ordered In0.5Ga1.5O3 (space group Cm), neutral vacant O site (site 5 of 6), 30 atoms per supercell; PBE+D3(BJ); computed maximum bandgap in the neighbourhood of the Fermi energy 1.467 eV; computed energy gap between occupied and unoccupied states 1.467 eV; vs experiment: In0.5Ga1.5O3 (alloy): band gap 4.55 eV (film)
InGa2Al3Sb6 (space group C2), (100) surface, 20.0 Å film; DFT-PBE; conduction band minimum below the vacuum level 4.1 eV
ordered In1.5Al0.5O3 (space group R3); HSE06@PBE; computed maximum bandgap in the neighbourhood of the Fermi energy 3.109 eV; computed energy gap between occupied and unoccupied states 3.109 eV
PdNiGeSi (space group Pmc21), (010) facet, thickness t = 11.9 Å; DFT-PBE; surface energy 1.5 J m⁻²
rock-salt titanium monocarbide; DFT (r2SCAN); computed band gap 0.0 eV
ordered W0.5Mo0.5Al5 (space group P312), neutral antisite Mo on the Al sublattice (site 2 of 5), 48-atom host supercell, chemical potentials taken from the elemental phases; DFT-PBEsol (remark: doubtful); ΔEf 0.5 eV
BaMoS4 (space group I41/a), (001) facet, thickness t = 8.1 Å; DFT (r2SCAN); mean distance to the closest neighbouring atom 2.346 Å; film thickness (nucleus to nucleus) 6.668 Å; shortest interatomic contact 2.176 Å
pyrite-type palladium diselenide; SevenNet-0 (machine-learned potential); formation energy from the elements -0.3 eV atom⁻¹